Calculated properties

When ordered TiTa₀.₅Nb₀.₅Co₆ (I4/mmm) is calculated with SevenNet-0 (machine-learned potential), the bulk modulus is 195 GPa.

We ran r²SCAN on CdMg₂O₃ (R3) and found that its CBM effective mass is 0.30 m_0.

We ran SevenNet-l3i5 (machine-learned potential) on V_N⁰ (next to 4 Al and 2 Sc) in ordered Sc₀.₂₅Al₀.₇₅N (Pm3̄m) (relative to the pure elements, supercell of 32 atoms) and found that its formation energy is 4.54 eV.

When ordered In₀.₄Al₀.₆As (Imm2) is calculated with PBEsol, the mass per unit volume is 4.587 g/cm3, the mean nearest-neighbour distance is 2.485 Å, the unit-cell parameter a is 4.123 Å, the lattice constant b is 20.65 Å, the unit-cell edge length c is 5.827 Å and the mean As–neighbor distance (4 nearest neighbors) is 2.528 Å.